Calculated properties

Task: estimate the PBE0-D3(BJ)//ωB97X-D3(BJ) result for IrF6 + Zn(C2H5)2 → Ir(C2H5)F5 + Zn(C2H5)F (gas-phase ligand exchange) (remark: not checked against measurements; one step's saddle wasn't found in DFT; strong spin-orbit coupling is left out).
Answer: transition-state enthalpy at 298 K (relative to the separated reactants, quartet path, step 2 of 2) -103.4 kJ/mol

Q: What does HSE06 give for the point defect Ru_W in monoclinic WO3 (tungsten(VI) oxide) (P2_1/c, No. 14) (with the pure elements as reservoirs) (remark: a lower state may be missing; a hybrid suits this metal reservoir poorly; not checked against measurements)?
A: The ΔEf(q = -3) with the Fermi energy at the VBM is 12.99 eV and the ΔEf(q = -4) with the Fermi energy at the VBM is 15.93 eV.

Q: What does r²SCAN-D4//ωB97X-D3(BJ) give for the gas-phase dissociation CF3CH2I → CF3CHI + H (parent molecule: 1,1,1-trifluoro-2-iodoethane) (remark: not checked against measurements)?
A: The bond dissociation energy (BDE) at 0 K is 4.02 eV.

Q: What does HSE06 on r²SCAN geometries give for a metal with a share of the trapped electrons at an O vacancy holding one H (charge -1; with two electrons trapped on metals) in low-density amorphous InGaZnO4 (4.75 g/cm³) (remark: such values missed their lab check; a learned potential made the glass; some sites may ionize in a larger cell; most sites are probably less stable than at charge +1)?
A: The ⁶⁷Zn nuclear quadrupole coupling constant C_Q (mean absolute value, 4 sites with Zn in that position) is 27.9 MHz, the smallest magnitude of C_Q = e²qQ/h for ⁶⁷Zn among 4 sites where the species is Zn is 12.1 MHz, the largest absolute ⁶⁷Zn quadrupole coupling constant C_Q among 4 sites occupied by Zn is 49.5 MHz and the 1σ scatter of absolute ⁶⁷Zn C_Q values over 4 sites occupied by Zn is 17.9 MHz.

Q: What does HSE06//r²SCAN+rVV10 give for the reaction H(g) → H(surface) on Si(111), each top Si atom capped by one H, after adsorption of 6.9 H nm⁻² (1.15 nm² cell) (remark: r2SCAN+rVV10 missed its lab check on metals; a rebuilt layer, which a real surface needn't reach)?
A: The avg. reaction energy, zero to current coverage is -2.12 eV.

Task: estimate the r²SCAN result for an O atom (bonded to 3 Ga; 3.24 Å from the defect) at interstitial H (charge +1; as a hydroxyl; nearest metals Ga at 2.4 Å, Ga at 2.4 Å, Ga at 2.7 Å, Ga at 2.7 Å and Ga at 2.7 Å) in amorphous Ga2O3 (remark: such values missed their lab check; a learned potential made the glass).
Answer: C_Q (e²qQ/h) of ¹⁷O 4.65 MHz and quadrupole asymmetry parameter η 0.17

Task: estimate the harmonic transition-state theory on RPBE//rev-vdW-DF2 result for the reaction HN(CH3)2* → N(CH3)2* + H* on Si-terminated tetragonal MoSi2(112) precovered with 2.4 N(CH3)2 per nm² (1.24 nm² cell).
Answer: log₁₀ of the forward rate constant kf (s⁻¹) at 200 °C 2.7, log₁₀ of the forward rate constant kf (s⁻¹) at 300 °C 4.5, log₁₀ of the forward rate constant kf (s⁻¹) at 400 °C 5.8 and log₁₀(k_−1/s⁻¹), reverse step, per site with θ = 1 for each reacting adsorbate, T = 300 °C 0.9

Q: What does r²SCAN+rVV10 give for the reaction O-H* + MoO2Cl2 → O-MoO2Cl* + HCl at a full inhibitor layer of butanal (bound by butanal + H* → C4H9O*; 3.0 per nm²) on hydroxylated (-111) surface of monoclinic ZrO2, with 4.5 bridging OH groups per nm² (1.33 nm² cell) (remark: not checked against measurements; a lower path may exist; from a constrained structure, not a true saddle; the top may be a constrained point on the way into the layer)?
A: The apparent activation energy relative to the separated reactants is -0.43 eV and the ΔETS = ETS(with inhibitor) − ETS(without inhibitor), best site on each surface is 1.74 eV.

Q: What does optB88-vdW//rev-vdW-DF2 give for SiI3CH2CHCH2 adsorbed on Si-terminated MnP-type RhSi(011) (axes b < a < c) (remark: the same calculation in rev-vdW-DF2 missed its lab check)?
A: The adsorption energy ΔE_ads (exothermic negative) is -1.59 eV and the E_form using CH4, SiH4, HI and H2 gases as references is -0.88 eV.

Task: estimate the ωB97X-D3(BJ) result for gaseous VOBr⁻ (quartet, anion of: bromooxovanadium).
Answer: ZPE 0.081 eV

Q: What does LAK on r²SCAN geometries give for an O atom (bonded to 4 Zn at 1.94 to 2.14 Å) in a-InZnO (In:Zn = 1:5) (defect-free, quenched sample 1) (remark: such values missed their lab check; a learned potential made the glass)?
A: The C_Q (e²qQ/h) of ¹⁷O is -1.91 MHz.

Task: estimate the RPBE result for Ir ad-cluster of 3 atoms on Ti(0001) (lowest form found, unreacted with the surface) (remark: the same calculation in r2SCAN+rVV10 missed its lab check; the slab's magnetism may be an artefact).
Answer: average adatom–adatom binding energy per atom of the cluster, isolated-adatom reference (positive = attractive) -0.13 eV, energy per atom relative to the bulk metal -1.01 eV and cohesive energy per atom of the adsorbed cluster, including its bonding to the surface, vs. free atoms (positive = bound) 7.54 eV

Task: estimate the scalar-relativistic MP2 result for a neutral H atom interacting with a neutral Hf atom in vacuum (lowest electronic state found, relative to the separate atoms) (remark: not checked against measurements).
Answer: E_int at R = 0.07 Å 7911.9 eV, E_int at R = 0.1 Å 4513.2 eV, E_int at R = 0.125 Å 3098.0 eV, E_int at R = 0.15 Å 2228.7 eV, E_int at R = 0.2 Å 1246.0 eV and E_int at R = 0.25 Å 752.7 eV

Task: estimate the HSE06 on r²SCAN+rVV10 geometries result for a free-standing HfO2 slab (parent phase: monoclinic P21/c, orientation: (111), cation layers: 4) (bare) (remark: not checked against measurements; the k-mesh can miss a band edge).
Answer: ionisation potential averaged over the two faces 7.87 eV, electron affinity referenced to the mean vacuum level of the two surfaces 2.17 eV and theoretical band gap (counting any surface states) 5.70 eV

Q: What does PBE0-D3(BJ) give for the gas-phase reaction RuO3 → RuO + O2?
A: The imaginary-mode wavenumber at the first-order saddle point, sign dropped is 555 cm-1, the shortest Ru-O distance in the transition state (breaking bond) is 1.836 Å, the longest Ru-O distance in the transition state (breaking bond) is 1.843 Å and the oxygen–oxygen distance in the transition state (bond being made) is 1.861 angstrom.

Q: What does rev-vdW-DF2 give for SiHCl2* → SiCl2* + H* on Co/Si-terminated CoSi2(110) (remark: this method missed its lab check)?
A: The barrier height from the adsorbed reactant to the transition state is 0.06 eV.

Task: estimate the PBEsol on r²SCAN geometries result for the ISF in Ga0.5In0.5Sb (zinc blende, random alloy, (111) fault plane) (without segregation) (remark: the same calculation in r2SCAN missed its lab check).
Answer: areal fault energy 38.4 mJ/m²

Task: estimate the DD-r²SCAN result for the point defect Cd_Si in zinc-blende SiGe (an ordered alloy, in its lowest form at each charge) (remark: the spin is unsure; not checked against measurements).
Answer: transition level ε(0/-1) measured from the VBM 0.29 eV, pressure coefficient of the (0/-1) charge transition level with respect to the valence band edge -1 meV/GPa and pressure dependence of the (0/-1) level depth below EC, d(EC − ET)/dP -15 meV/GPa

Q: What does B2GP-PLYP-D3(BJ)//ωB97X-D3(BJ) give for the gas-phase dissociation iPrNH2 → NHiPr + H (parent molecule: isopropylamine) (remark: not checked against measurements)?
A: The bond dissociation energy (BDE) at 0 K is 4.16 eV.

Q: What does rev-vdW-DF2 give for the reaction Rh(cod)(Cp)* + O* → Rh(cyclo[CCHCHCHCH])(cod)* + OH* on Rh(111) precovered with 5.1 O per nm² (1.57 nm² cell, cod: 1,5-cyclooctadiene) (remark: this method missed its lab check on clean surfaces' barriers; the barrier may be too high, as the path starts above the reactants' lowest state; a lower path, on which other bonds change too, may exist)?
A: The ETS − EIS, with the reactants adsorbed separately as the initial state is 1.30 eV.

Task: estimate the r²SCAN+rVV10 result for the reaction EtOH → OEt* + H* (by O-H scission, opening one of the surface's Si-O bonds; EtOH = ethanol) on methylated amorphous SiO2 (a model of SiOCH), with 2.8 Si-CH3 and 1.4 OH per nm² (1.45 nm² cell) (remark: not checked against measurements; one patch of a glass that a learned potential made; the slab may have a lower form).
Answer: reaction energy to the adsorbed products, relative to the separated reactants -0.85 eV

Task: estimate the rev-vdW-DF2 result for BN* + * → B* + N* on Mo(110), with * a surface site (remark: this method missed its lab check).
Answer: barrier height from the adsorbed reactant to the transition state 1.37 eV

Q: What does ωB97M-V//ωB97X-D3(BJ) give for the gas-phase dissociation SnMeBr → SnMe + Br (remark: not checked against measurements)?
A: The bond dissociation energy (BDE) at 0 K is 3.36 eV.

Task: estimate the CCSD(T)//ωB97X-D3(BJ) result for the gas-phase dissociative ionization e⁻ + InH(OiPr) → In(OiPr) + H⁺ + 2 e⁻ (remark: not checked against measurements).
Answer: thermodynamic threshold energy at 0 K 14.42 eV

Q: What does r²SCAN on r²SCAN+rVV10 geometries give for a proton sitting on O at the 180° domain wall parallel to (010) in the polar orthorhombic Pca2₁ phase of ZrO2 (with the tetragonal pattern kept and the polar layers in register, charge +1, defect at (0.25, 0.25, 0.25) of the non-polar parent's cell, 4-fold O site, one defect per 54 Å² of wall, wall moving with oxygen staying in its cation tetrahedron) (remark: not checked against measurements)?
A: The DW migration barrier, defect-free, same wall area is 0.056 eV.

Task: estimate the RPBE//rev-vdW-DF2 result for the reaction RuO(tmm)* → Ru(tmm)* + O* on Ru(0001) (tmm: trimethylenemethane) (remark: the saddle has no imaginary mode on a rigid slab).
Answer: barrier height from the adsorbed reactant to the transition state 0.52 eV

Q: What does ωB97M-V/SMD//B3LYP-D4 give for TS2 for Al–N cleavage in Al(OH)2(H2O)-NHAl(OH)2(H2O) (AlN cluster model) by HF + H3O⁺ in water (3 further explicit waters, etchant at 1 mol/L, its parts already together, a path on which the metal first binds the new group; at this point: Al-N breaks and H transfer)?
A: The Al(central)–N(leaving) Wiberg index is 0.12, the q_IAO(central Al) is 1.55 e and the intrinsic atomic orbital (IAO) charge of the departing nitrogen is -1.06 e.

Task: estimate the ωB97M-V//r²SCAN+rVV10 result for the reaction O-H* + HfCl4 → O-HfCl3* + HCl (first ligand exchange) on hydroxylated bixbyite In2O3(111) with 3.4 bridging OH/nm² (1.78 nm² cell) (remark: r2SCAN+rVV10 missed its lab check on barriers; the saddle may be that of another motion).
Answer: energy barrier measured from the adsorbed state 1.47 eV and TS energy vs. separated reactants -1.42 eV

Task: estimate the r²SCAN result for Al substituting for Cu at the (111) coherent twin boundary in cubic Cu (copper) (Fm-3m, No. 225) (remark: this method missed its lab check).
Answer: change in fault energy per 1% of sites, estimated for a dilute random solid solution -2.6 mJ/m²

Task: estimate the PBEsol ΔSCF on r²SCAN+rVV10 geometries result for an S atom (in C4H4S; bonded to C, and to 2 Ru and Al of the surface) of reacted thiophene (rearranged) on clean RuAl(110) slab (coverage 1.00 per nm²) (remark: its lab check passed, but had no case like this; other products may be lower).
Answer: binding energy of the S 2p3/2 photoemission line (zero at the Fermi level, calibrated using one measured line) 162.58 eV

Q: What does optB88-vdW//rev-vdW-DF2 give for CH3 overlayer on RhAl(110) with both Al and Rh exposed (1.01 nm² cell) (remark: not checked against measurements)?
A: The E_ads per adsorbate at 1.0 nm⁻² (average, negative = bound) is -1.83 eV, the E_ads per adsorbate at 3.0 nm⁻² (average, negative = bound) is -1.82 eV, the E_ads per adsorbate at 4.9 nm⁻² (average, negative = bound) is -1.81 eV, the E_ads per adsorbate at 5.9 nm⁻² (average, negative = bound) is -1.81 eV, the E_ads per adsorbate at 7.9 nm⁻² (average, negative = bound) is -1.76 eV and the E_ads per adsorbate at 8.9 nm⁻² (average, negative = bound) is -1.65 eV.

Q: What does DD-PBE0 give for a-InGaZnO (In:Ga:Zn = 3:2:1) with one O atom replaced by N (at an O site originally bonded to Ga at 2.00 Å, In at 2.15 Å, In at 2.17 Å, In at 2.23 Å) (remark: a learned potential made the glass; not checked against measurements, and a related check on crystals missed; one site in one model)?
A: The transition level ε(+1/-1) measured down from the CBM is 1.14 eV and the transition level ε(+1/-1) measured from the VBM is 1.90 eV.